ordered SrTe₀.₇₅S₀.₂₅ [P2/c], (121) slab, outermost layer Sr, subsurface Sr₂Te₃S by r2SCAN+rVV10 → isotropic part of the surface stress tensor (positive for tension) 0.7 N/m
PtCu₂Zn [P4/mmm], (111) slab, outermost layer PtCu₂Zn, subsurface PtCu₂Zn by DFT (r2SCAN) → isotropic part of the surface stress tensor (positive for tension) 2.4 N/m
orthorhombic strontium orthosilicate, (001) slab, outermost layer Sr, subsurface 2 O by DFT (r2SCAN) → isotropic part of the surface stress tensor (positive for tension) 0.6 N/m
HoAgPb [P6₃mc], (10-10) slab, outermost layer half a layer of Ho, subsurface AgPb by DFT (r2SCAN) → isotropic part of the surface stress tensor (positive for tension) -0.6 N/m